Mg2SbAs3 (Cmc21) / PET-OMat-S+D3(BJ) (machine-learned potential) / compression modulus 48 GPa